Calculated properties

With HSE06 ΔSCF on r2SCAN geometries, we obtain for a Ga atom (with a share of the trapped electrons; neighbours O at 1.89, 1.89, 2.02 and 2.16 Å; nearest metal In at 2.72 Å; 1.71 Å from the defect) at an O vacancy holding one H (charge -1; as H on metal; the missing O was bonded to 1 In and 3 Ga; nearest metals In at 1.5 Å, Ga at 1.7 Å, Ga at 2.1 Å, Ga at 2.7 Å and Ga at 3.0 Å) in amorphous In-Ga oxide (In:Ga = 1:1) (remark: not checked against measurements; a learned potential made the glass; metals trap two of the electrons, and in HSE06 such forms are almost never as stable as charge +1; includes a lasting rearrangement of the glass; without the cell's charged background, about 0.2 eV higher per unit of positive charge) a Ga 2p XPS binding energy shift vs. the mean over Ga atoms in the defect-free film of -0.49 eV. Calculations on Si-H cleavage by OH⁻(aq) in Si(SiH$_{3}$)$_{3}$-H (cluster model for Si) (2 additional explicit water molecules, 1 M etchant, associative pathway, not the lowest path found) with ωB97M-V/C-PCM//B3LYP-D4 (remark: this method missed its lab check) yield a free energy of activation ΔG$_{act}$ (25 °C, max. rise from reactants or any prior minimum) of 69.8 kJ/mol. With PBEsol ΔSCF on r2SCAN geometries, we obtain for a defect pair of H at an interstitial site and Y on the Al site in w-aluminum nitride (charge -1, atom: Y with 1 H at 1.96 Å and 5 N at 2.18 to 2.92 Å, part of the defect) (remark: such values missed their lab check, which had only other elements) an Y 3d binding energy minus that of yttrium substituting for aluminum in charge state 0 of -0.87 eV. Calculations on splitting of CH$_{3}$CH* into CH$_{3}$* + CH* on the mixed hafnium/nitrogen-terminated HfN(100) surface with r2SCAN+rVV10//rev-vdW-DF2 (remark: the same calculation in rev-vdW-DF2 missed its lab check) yield a forward activation barrier from the adsorbed reactant of 1.95 eV. Calculations on the band of the O-H stretch of OH bonded to Ru (one mode per cell) at the reacting site after the step O-Ru(C5H5)* + H2O → O-Ru(OH)* + CpH (earlier: RuCp2 binds at O-H and loses Cp as CpH) on α-cristobalite SiO$_{2}$(101) with a single-silanol density of 4.9 nm⁻² (1.6 nm² supercell) with r2SCAN+rVV10 (remark: such values missed their lab check in r2SCAN+rVV10; the product may have lower forms) yield a harmonic vibrational frequency of 3727 1/cm, an anharmonic frequency (Morse estimate) of 3534 1/cm and a harmonic frequency with H replaced by D of 2713 1/cm. Calculations on a Ga atom (bonded to 4 O; to 5 O without the defect; 2.47 Å from the defect) at an O vacancy (charge +2; the missing O was bonded to 4 Ga; nearest metals Ga at 2.1 Å, Ga at 2.2 Å, Ga at 2.3 Å, Ga at 2.5 Å and Ga at 3.4 Å) in amorphous Ga2O3 with HSE06 on r2SCAN geometries (remark: such values missed their lab check; a learned potential made the glass) yield a C_Q(⁷¹Ga) of -23.3 MHz. Calculations on Ti(CH3)2Cp2 adsorbed on Si-terminated C54-TiSi2(111) precovered with 3.9 N(CH3)2 per nm² (1.82 nm² cell) with rev-vdW-DF2 (remark: the search may have missed a lower arrangement of the layer) yield a max. Ti-C bond length (adsorbate) of 2.43 Å and a d_C–C of the adsorbed species of 1.42 Å. With GGA-PBEsol, we obtain for vacancy-compensated Be-doped Pca2₁ HfO$_{2}$, Be on 3.12% of cation sites and vacancies on 1.56% of O sites (Hf$_{31}$BeO$_{63}$ SQS supercell, one configuration, matched to the polar phase's (111) plane at -2% biaxial strain, own lowest-energy orientation) (remark: not checked against measurements) a ΔE relative to the polar Pca2_1 film of 0.0 meV per formula unit. With binary-encounter-Bethe (BEB) theory on Hartree-Fock orbitals with an ωB97M-V threshold, we obtain for gaseous IrCp(OH2) (name: aqua(cyclopentadienyl)iridium) (remark: not checked against measurements; a ground state's spin is unsure) a total electron impact ionisation cross-section at 8 eV of 0.699 Å² and a total electron impact ionisation cross-section at 10 eV of 1.85 Å². With HSE06 ΔSCF, we obtain for an O atom (bonded to 1 Ga at 1.86 Å, 2 Zn at 1.99 to 2.11 Å and 1 Hf at 2.31 Å; 2.9 Å from the defect's centre; 0.8 Å into the amorphous InGaZn4O7 from the interface) at an O vacancy with 2 N in place of 2 O beside it (charge +2; 0.8 Å into the amorphous InGaZn4O7 from the interface) in a stack of all-amorphous HfO$_{2}$-on-InGaZn$_{4}$O$_{7}$ stack (remark: atoms' shifts narrowly missed their lab check; one small model of the interface; includes a wider rearrangement of the stack; atoms move off their sites) a ΔBE(O 1s) vs. the interior mean of defect-free amorphous InGaZn$_{4}$O$_{7}$ of 0.15 eV. With PBE0-D3(BJ)//ωB97X-D3(BJ), we obtain for the gas-phase electron-impact dissociative ionization e + TeH(NiPr$_{2}$) → TeH⁺ + NiPr$_{2}$ + 2e (remark: not checked against measurements) a thermochemical threshold at 0 K of 10.62 eV. Calculations on a substitutional Te dopant in germanium-I (1 × 10²⁰ neutral defects per cubic centimeter) with HSE06 (partly with r2SCAN force constants) + T-matrix and Boltzmann transport (remark: the same calculation in r2SCAN missed its lab check; from a small supercell, whose images affect the defect strongly; the force constants are rough) yield a κ$_{lat}$ at room temperature with the defects modeled as pure mass disorder of 56.1 W m-1 K-1 and a lattice thermal conductivity at room temperature with defect scattering from force-constant changes only of 43.4 W m-1 K-1. With r2SCAN on HSE06 geometries, we obtain for Tc on the Ge site in rutile germanium dioxide (space group P4$_{2}$/mnm) (charge +1, spin 1, about C2h symmetry, nucleus: O with 1 Tc at 1.91 Å and 2 Ge at 1.91 to 1.95 Å, 1.91 Å from the atom with the most spin, mean of 2 alike) (remark: the ground state is unsure) an eQV_zz/h at the ¹⁷O nucleus of 4.14 MHz and a site spin magnetisation (Voronoi-cell integration) of 0.055 electrons. With r2SCAN molecular dynamics, we obtain for one impact of a neutral 25 eV Cl atom on unsupported ML h-BN (incidence angle 0°, b = 0.71 Å from the top B and b = 0.73 Å from the top N, T$_{slab}$ = 0 K, depth below the uppermost host atom, negative above) (remark: one trajectory, not a mean) an instantaneous separation r between the projectile and its nearest neighbour at 52.8 fs of 2.04 Å, an instantaneous separation r between the projectile and its nearest neighbour at 93.8 fs of 2.24 Å, an instantaneous separation r between the projectile and its nearest neighbour at 129.8 fs of 2.12 Å, an instantaneous separation r between the projectile and its nearest neighbour at 161 fs of 2.73 Å, an instantaneous separation r between the projectile and its nearest neighbour at 241.3 fs of 3.25 Å and an instantaneous separation r between the projectile and its nearest neighbour at 283.2 fs of 3.46 Å. With r2SCAN+rVV10, we obtain for the etch step (*N)2SiF2 + HF(g) + HF(g) → (*N)SiF3 + *NH + HF(g) (HF breaking the Si-N back bond, with a second HF as the proton's relay; once the site has reacted with 1 HF; the site also has a dative bond to *NH2) on β-Si$_{3}$N$_{4}$(0001) passivated by 6.0 NH$_{2}$ and 6.0 NH per nm² (surface unit cell of 1.50 nm²) a zero-point energy correction to the reaction energy, from separated reactants to separated products of 0.15 eV. Calculations on the reaction SiCl4 → SiCl3* + Cl* (dissociative adsorption) on uncovered Ta(110) surface (surface cell area 1.23 nm²) with transition-state theory on RPBE//r2SCAN+rVV10 (remark: r2SCAN+rVV10 missed its lab check on barriers) yield a log10 of the reaction rate per free site in s⁻¹ from the gas at 1 Torr and 200 °C of -5.8, a log10 of the reaction rate per free site in s⁻¹ from the gas at 1 Torr and 300 °C of -4.4 and a log10 of the reaction rate per free site in s⁻¹ from the gas at 1 Torr and 400 °C of -3.4. With DD-RSH-CAM, we obtain for Rh on the Al site in magnesium aluminate spinel (space group Fd$\bar{3}$m) (remark: this charge state isn't settled) a nearest-neighbour Rh–O distance, charge state 0 of 2.01 Å, an off-centre displacement of the Rh atom at charge 0 of 0.00 Å, a nearest-neighbour Rh–O distance, charge state -1 of 2.07 Å, an off-centre displacement of the Rh atom at charge -1 of 0.00 Å, a nearest-neighbour Rh–O distance, charge state -2 of 2.09 Å and an off-centre displacement of the Rh atom at charge -2 of 0.01 Å. Calculations on a Ga atom (with a share of the trapped electrons; neighbours O at 1.86, 1.88 and 1.90 Å; nearest metal In at 2.50 Å; 2.56 Å from the defect) at interstitial H (charge -1; as a hydroxyl; nearest metals Ga at 2.3 Å, Ga at 2.4 Å, Ga at 2.6 Å, Ga at 3.0 Å and In at 3.3 Å) in indium gallium oxide (amorphous, 1 In per 2 Ga) with HSE06 ΔSCF on r2SCAN geometries (remark: not checked against measurements; a learned potential made the glass; metals trap two of the electrons, and in HSE06 such forms are almost never as stable as charge +1; without the cell's charged background, about 0.2 eV higher per unit of positive charge) yield a Ga 2p XPS binding energy shift vs. the mean over Ga atoms in the defect-free film of -0.20 eV. With B3LYP-D4/C-PCM with no outer waters, we obtain for the water-solvated [Hf(C$_{6}$H$_{10}$NO$_{4}$)(OH)(H$_{2}$O)$_{2}$] complex (distorted capped trigonal prismatic, singlet, ligand bound by 2 alcohol O, 1 amine N and 1 carboxyl O; ligand, in any protonation state: bicinate) a r(O–H) for the most positive H of 0.971 Å, a ZPE correction of 605.8 kJ/mol and a coordination number of Hf of 7. With HSE, we obtain for a defect pair of a substitutional Sb dopant and a substitutional Au dopant in diamond cubic silicon (space group Fd$\bar{3}$m) (energetically preferred configuration in each charge state) (remark: the spin is unsure) a charge-state +1 relaxation volume, Fermi level pinned to the valence band edge of 14.8 Å³, a relaxation volume in charge state +1 with the Fermi level at the conduction band minimum of 12.0 Å³, a lowest (most negative or least positive) strain derivative of the formation energy among defect orientations, (001) biaxial tension, charge state +1, Fermi level at the valence band maximum of -152 meV/%, a (dE_f/dε_∥)_max over orientations, (001) biaxial strain, tension positive, q = +1, E$_{F}$ = E$_{VBM}$ of -38 meV/%, a rate of change of the formation energy with uniaxial-stress tensile strain along [110], q = +1, Fermi energy at the valence band edge, lowest value over orientations of -98 meV/% and an upper limit over orientations of the formation energy vs. tensile strain slope, uniaxial stress along [110], charge +1, Fermi energy at the valence band edge of 44 meV/%. Calculations on one N atom replacing one O atom in amorphous In-Ga-Zn oxide (In:Ga:Zn atomic ratio 3:1:2) (O site coordinated by two Zn (1.93, 2.22 Å) and two In (2.17, 2.26 Å) in the pristine host, Fermi level at CBM, relative to ½N$_{2}$ and ½O$_{2}$) with r²SCAN (remark: a learned potential made the glass; not checked against measurements, and a related check on crystals missed; one site in one model; includes a lasting rearrangement of the glass) yield a defect formation energy, q = +1 of 5.07 eV. With PBEsol ΔSCF on r2SCAN geometries, we obtain for a defect pair of an O monovacancy and Mg on the Sc site in C-type scandium oxide (charge -1, on the Sc site with 6 O at 2.12 Å, atom: O with 3 Sc at 2.05 to 2.13 Å and 1 Mg at 2.13 Å, 2.1 Å from the defect) (remark: such values missed their lab check) an O 1s core-level binding energy shift from the defect-free crystal of -0.51 eV. Calculations on a shorted metal-ferroelectric-metal structure of Pca2_1 HfO$_{2}$(111) with Ru(0001) as top and bottom electrodes (6 cation planes thick, hcp Ru strained to fit the film, abrupt single-domain model, polarization counted from cubic fluorite, with 1/2 O removed and 1/2 F added for each outermost cation at its top interface, polarized toward the top interface) with r2SCAN+rVV10 (remark: not checked against measurements) yield a bulk-normalized out-of-plane polarization at the film's midplane of 105 %. Calculations on Cl at a vacancy of Nb near Nb on Al's site in Nb$_{3}$Al (triniobium aluminide) (space group Pm$\bar{3}$n) with GGA-PBEsol (remark: not checked against measurements; the lattice has imaginary phonons in one or more functionals; may not be converged with the cell's size; may depend on the cell's size) yield a ΔE$_{f}$ relative to substitutional Cl on the Al sublattice of -0.72 eV. Calculations on the etch step HF(g) → F (on 1 Ti) + H (on 1 O), with the surface's Ti-F formed (HF splitting its H-F bond, starting over Ti and O) on fluorinated anatase TiO$_{2}$(001) with 4.7 terminal F per nm² (surface unit cell of 1.28 nm²) with r2SCAN+rVV10 yield a ZPE(TS) − ZPE(adsorbed state) of -0.07 eV, a zero-point contribution to the energy of the transition state above the separated reactants of 0.00 eV, a zero-point vibrational energy correction to the adsorption energy before reaction of 0.06 eV and a zero-point energy correction to the reaction energy, from separated reactants to product of 0.08 eV. Calculations on a 4-atom Re cluster on monolayer MoTe2 (unreacted with the surface) with GGA-PBEsol (remark: the same calculation in r2SCAN+rVV10 missed its lab check; rests on an intact structure that is metastable against reacting with the surface; the flat form isn't level) yield a heaped or upright form energy, taken relative to the flat-lying form of -0.93 eV. With rev-vdW-DF2, we obtain for Al(N(CH3)2)2(EtCp) adsorbed on Al-terminated Ni2Al3(10-11) (remark: this method missed its lab check on binding energies; an adsorbate's ring lies on the surface, and has nearly left its metal) a harmonic Gibbs free energy of adsorption at 10 Pa and 200 °C of -1.65 eV, a harmonic Gibbs free energy of adsorption at 10 Pa and 300 °C of -1.28 eV and a harmonic Gibbs free energy of adsorption at 10 Pa and 400 °C of -0.92 eV. Calculations on a Ga atom (bonded to 5 O; 3.87 Å from the defect) at an O vacancy holding one H (charge +1; as H on metal; the missing O was bonded to 2 In and 1 Zn; nearest metals In at 2.1 Å, Zn at 2.5 Å, Zn at 2.6 Å, In at 2.7 Å and Zn at 3.2 Å) in amorphous indium gallium zinc oxide with an atomic ratio of In:Ga:Zn = 2:1:2 with r²SCAN (remark: not checked against measurements; a learned potential made the glass; without the cell's charged background, about 0.2 eV higher per unit of positive charge; with the core hole its sign may differ) yield a Ga 1s XPS binding energy shift (initial-state approximation) referenced to the mean of all Ga sites in the defect-free film of -0.31 eV and a ΔE$_{B}$(Ga 1s, initial state) with respect to the same site in the defect-free cell of -0.16 eV. With transition-state theory on PBEsol with r2SCAN+rVV10's prefactor, we obtain for an isolated Na adatom on a 1T-SnS$_{2}$ monolayer (remark: the same calculation in r2SCAN+rVV10 missed its lab check on barriers; only a scale, as the barrier is under 3 kT) a k$_{hop}$ per path along the easiest direction (T = 250 °C) of 2.3e+11 s⁻¹ and a k$_{hop}$ per path along the easiest direction (T = 400 °C) of 4e+11 s⁻¹. With HSE, we obtain for F on O's site next to P on Si's site in Si2N2O (space group Cmc21) (charge +1, spin 1/2, about C1 symmetry, nucleus: O with 2 Si at 1.61 to 1.63 Å, 2.98 Å from the atom with the most spin) a ¹⁷O principal hyperfine coupling constant (smallest in magnitude) of -1.86 MHz, a ¹⁷O principal hyperfine coupling constant (middle by magnitude) of -2.07 MHz, a principal component of A(¹⁷O) with the largest absolute value of -9.85 MHz and a core contribution to the ¹⁷O Fermi contact term of 1.88 MHz. With B3LYP-D4/C-PCM, we obtain for the intermediate in the aqueous oxidation of the Si-Ge bond of SiH2(OH)-GeH3 (a cluster model of SiGe) by H2SO5 (3 further explicit waters, etchant at 1 mol/L, its parts already together, multistep oxidation; at this point: adduct) a Si(central)–Ge(leaving) bond length of 2.392 Å. With LAK ΔSCF on r2SCAN geometries, we obtain for an O atom (neighbours Ga at 1.86 Å (which has 4 O), Zn at 1.96 Å (4 O), Zn at 2.04 Å (4 O), Zn at 2.05 Å (2 O); 2.43 Å from the defect) at an O vacancy with one H 2.6 Å away (charge -1; as H on metal; the missing O was bonded to 1 Ga and 2 Zn; the metals nearest to the vacant site are Zn at 1.4 Å, Zn at 1.5 Å, Zn at 1.8 Å, Ga at 2.5 Å and Zn at 2.9 Å) in gallium zinc oxide (amorphous, 1 Ga per 5 Zn) (remark: not checked against measurements; a learned potential made the glass; it may ionize in a larger cell; metals trap two of the electrons, and in HSE06 such forms are almost never as stable as charge +1; without the cell's charged background, about 0.2 eV higher per unit of positive charge) an O 1s XPS binding energy shift vs. the mean over O atoms in the defect-free film of 0.93 eV.